Simulation summary

ScZn2Ga (space group Cmcm)
functional: DFT (r2SCAN)
interband ε2 at 0.5 eV: 51
interband ε2 at 0.75 eV: 49
interband ε2 at 1 eV: 41
interband ε2 at 1.25 eV: 36
interband ε2 at 1.5 eV: 26
interband ε2 at 2 eV: 21

NiMgSi (space group I4/mmm)
functional: DFT (r2SCAN)
interband ε2 at 3 eV: 9.1
interband ε2 at 5 eV: 8.8

Zr10GeSb6 (space group P-31m)
functional: DFT (r2SCAN)
interband ε2 at 0.5 eV: 69
interband ε2 at 0.75 eV: 42
interband ε2 at 1 eV: 37
interband ε2 at 1.25 eV: 33
interband ε2 at 1.5 eV: 26
interband ε2 at 2 eV: 18

Sn3GaPd4Y2 (space group P-4m2)
functional: DFT (r2SCAN)
interband ε2 at 3 eV: 8.1
interband ε2 at 5 eV: 6.2

BaCaMgZn (space group F-43m)
functional: DFT (r2SCAN)
interband ε2 at 3 eV: 6.3
interband ε2 at 5 eV: 2.6

Ba2In2Al (space group C2/m)
functional: DFT (r2SCAN)
interband ε2 at 0.5 eV: 36
interband ε2 at 0.75 eV: 27
interband ε2 at 1 eV: 21
interband ε2 at 1.25 eV: 18
interband ε2 at 1.5 eV: 16
interband ε2 at 2 eV: 17

GaNi2LaGe (space group P4/nmm)
functional: DFT (r2SCAN)
interband ε2 at 0.5 eV: 80
interband ε2 at 0.75 eV: 33
interband ε2 at 1 eV: 20
interband ε2 at 1.25 eV: 16
interband ε2 at 1.5 eV: 16
interband ε2 at 2 eV: 14

TaP (space group I41md)
functional: DFT (r2SCAN)
interband ε2 at 3 eV: 15
interband ε2 at 5 eV: 14

Rh4ScSr2Sb3 (space group P-4m2)
functional: DFT (r2SCAN)
interband ε2 at 3 eV: 13
interband ε2 at 5 eV: 6.1

PtPd2LaP (space group P4/nmm)
functional: DFT (r2SCAN)
interband ε2 at 0.5 eV: 35
interband ε2 at 0.75 eV: 56
interband ε2 at 1 eV: 33
interband ε2 at 1.25 eV: 22
interband ε2 at 1.5 eV: 20
interband ε2 at 2 eV: 13

NiIr2Zn (space group Cm)
functional: DFT (r2SCAN)
interband ε2 at 3 eV: 18
interband ε2 at 5 eV: 6.7

Ag2PdY (space group Cmcm)
functional: DFT (r2SCAN)
interband ε2 at 3 eV: 9.1
interband ε2 at 5 eV: 5.0

SnZrHf2 (space group P4/mmm)
functional: DFT (r2SCAN)
interband ε2 at 0.5 eV: 69
interband ε2 at 0.75 eV: 52
interband ε2 at 1 eV: 45
interband ε2 at 1.25 eV: 37
interband ε2 at 1.5 eV: 30
interband ε2 at 2 eV: 12

InY2N (space group R-3m)
functional: DFT (r2SCAN)
interband ε2 at 3 eV: 8.6
interband ε2 at 5 eV: 5.2

Mg14YSi (space group Amm2)
functional: DFT (r2SCAN)
interband ε2 at 3 eV: 5.7
interband ε2 at 5 eV: 1.5

Ir5Sc2SiB2 (space group P4/mbm)
functional: DFT (r2SCAN)
interband ε2 at 3 eV: 17
interband ε2 at 5 eV: 13

MgRhPdAl (space group F-43m)
functional: DFT (r2SCAN)
interband ε2 at 3 eV: 9.2
interband ε2 at 5 eV: 6.9

Nb3Ti3Si4 (space group Amm2)
functional: DFT (r2SCAN)
interband ε2 at 3 eV: 17
interband ε2 at 5 eV: 11

Pd14ScY (space group P4/mmm)
functional: DFT (r2SCAN)
interband ε2 at 0.5 eV: 78
interband ε2 at 0.75 eV: 62
interband ε2 at 1 eV: 43
interband ε2 at 1.25 eV: 29
interband ε2 at 1.5 eV: 22
interband ε2 at 2 eV: 18

LaFe6Si6 (space group P6/mmm)
functional: DFT (r2SCAN)
interband ε2 at 0.5 eV: 56
interband ε2 at 0.75 eV: 44
interband ε2 at 1 eV: 35
interband ε2 at 1.25 eV: 27
interband ε2 at 1.5 eV: 24
interband ε2 at 2 eV: 20

Hf2PdGa (space group P4/mmm)
functional: DFT (r2SCAN)
interband ε2 at 0.5 eV: 61
interband ε2 at 0.75 eV: 53
interband ε2 at 1 eV: 29
interband ε2 at 1.25 eV: 20
interband ε2 at 1.5 eV: 29
interband ε2 at 2 eV: 18

Hf4RhCu (space group P4/mmm)
functional: DFT (r2SCAN)
interband ε2 at 0.5 eV: 62
interband ε2 at 0.75 eV: 55
interband ε2 at 1 eV: 36
interband ε2 at 1.25 eV: 32
interband ε2 at 1.5 eV: 25
interband ε2 at 2 eV: 21

La3SiBr3 (space group I4132)
functional: r2SCAN+rVV10
interband ε2 at 0.5 eV: 34
interband ε2 at 0.75 eV: 18
interband ε2 at 1 eV: 11
interband ε2 at 1.25 eV: 6.7
interband ε2 at 1.5 eV: 4.2
interband ε2 at 2 eV: 3.3

AuPdIrLa2 (space group P4/nmm)
functional: DFT (r2SCAN)
interband ε2 at 3 eV: 15
interband ε2 at 5 eV: 7.2